| crystal | space group | functional | remark | result |
|---|---|---|---|---|
| TlMgO₆Cl | P312, #149 | MACE-MPA-0 (machine-learned potential) | - | elastic stiffness constant C11 84.53 GPa; elastic stiffness constant C12 142.1 GPa; elastic stiffness constant C13 35.01 GPa; elastic stiffness constant C33 109.3 GPa; elastic stiffness constant C44 -51.99 GPa |
| hcp elemental potassium | P6₃/mmc, #194 | PET-OMAD-S (machine-learned potential) | - | elastic stiffness constant C11 4.06 GPa; elastic stiffness constant C12 3.67 GPa; elastic stiffness constant C13 1.54 GPa; elastic stiffness constant C33 6.51 GPa; elastic stiffness constant C44 1.04 GPa |
| RbCdCl₃ (rubidium cadmium trichloride) | P6₃/mmc, #194 | DFT-PBEsol | doubtful: the cell is unstable against strain in DFT | elastic stiffness constant C11 28.42 GPa; elastic stiffness constant C12 10.72 GPa; elastic stiffness constant C13 6.93 GPa; elastic stiffness constant C33 36.10 GPa; elastic stiffness constant C44 -5.47 GPa |
| In₂At₃ | I4₁/amd, #141 | PET-MAD-S 1.6 (machine-learned potential) | - | elastic stiffness constant C11 43.93 GPa; elastic stiffness constant C12 18.81 GPa; elastic stiffness constant C13 11.85 GPa; elastic stiffness constant C33 32.28 GPa; elastic stiffness constant C44 -2.07 GPa |
| RhKS₂ | R-3m, #166 | DFT-PBEsol | doubtful: the cell is unstable against strain in DFT | elastic stiffness constant C11 102.5 GPa; elastic stiffness constant C12 34.94 GPa; elastic stiffness constant C13 35.28 GPa; elastic stiffness constant C33 123.3 GPa; elastic stiffness constant C44 -25.50 GPa |
| NbRuRhGa | F-43m | PET-OMat-S (machine-learned potential) | - | elastic stiffness constant C11 121.1 GPa; elastic stiffness constant C12 251.4 GPa; elastic stiffness constant C44 73.75 GPa |
| ZnPtRhY | F-43m, #216 | DFT-PBEsol | doubtful: the cell is unstable against strain in DFT | elastic stiffness constant C11 128.1 GPa; elastic stiffness constant C12 155.7 GPa; elastic stiffness constant C44 47.64 GPa |
| RhInTe₂ | R-3m, #166 | MACE-MPA-0 (machine-learned potential) | - | elastic stiffness constant C11 41.62 GPa; elastic stiffness constant C12 25.70 GPa; elastic stiffness constant C13 23.08 GPa; elastic stiffness constant C33 65.30 GPa; elastic stiffness constant C44 -0.49 GPa |
| LiIrS2 | P3m1 | PET-OMat-S (machine-learned potential) | - | elastic stiffness constant C11 144.6 GPa; elastic stiffness constant C12 79.77 GPa; elastic stiffness constant C13 44.00 GPa; elastic stiffness constant C33 72.42 GPa; elastic stiffness constant C44 -57.28 GPa |
| PbSiP2 | I-42d | DFT-HSE06 | doubtful: the cell is unstable against strain in DFT | elastic stiffness constant C11 137.1 GPa; elastic stiffness constant C12 66.95 GPa; elastic stiffness constant C13 44.41 GPa; elastic stiffness constant C33 50.92 GPa; elastic stiffness constant C44 24.99 GPa |
| AlIrHfBa | F-43m, #216 | PET-OMat-S (machine-learned potential) | - | elastic stiffness constant C11 126.1 GPa; elastic stiffness constant C12 71.41 GPa; elastic stiffness constant C44 -25.64 GPa |
| Li₂RbSb | R3m, #160 | PET-OMat-S (machine-learned potential) | - | elastic stiffness constant C11 48.76 GPa; elastic stiffness constant C12 8.32 GPa; elastic stiffness constant C13 1.09 GPa; elastic stiffness constant C33 30.20 GPa; elastic stiffness constant C44 0.31 GPa |
| Sb | I4/mmm | DFT-PBEsol | doubtful: the cell is unstable against strain in DFT | elastic stiffness constant C11 115.5 GPa; elastic stiffness constant C12 37.37 GPa; elastic stiffness constant C13 60.90 GPa; elastic stiffness constant C33 59.69 GPa; elastic stiffness constant C44 -14.85 GPa |
| Ga₂Zn₂Pt₂Al | R-3m, #166 | DFT-PBEsol | doubtful: the cell is unstable against strain in DFT | elastic stiffness constant C11 -22.22 GPa; elastic stiffness constant C12 397.4 GPa; elastic stiffness constant C13 66.87 GPa; elastic stiffness constant C33 175.3 GPa; elastic stiffness constant C44 -136.2 GPa |
| ScNb2Al | P4/mmm | DFT-PBEsol | - | elastic stiffness constant C11 146.7 GPa; elastic stiffness constant C12 160.9 GPa; elastic stiffness constant C13 86.02 GPa; elastic stiffness constant C33 197.2 GPa; elastic stiffness constant C44 77.75 GPa; unscreened plasma energy averaged over polarisation directions 3.557 eV |
| AuTiZr₂ | P4₂/mmc, #131 | EAM (force field) | - | elastic stiffness constant C11 186.3 GPa; elastic stiffness constant C12 64.87 GPa; elastic stiffness constant C13 72.90 GPa; elastic stiffness constant C33 201.3 GPa; elastic stiffness constant C44 8.76 GPa |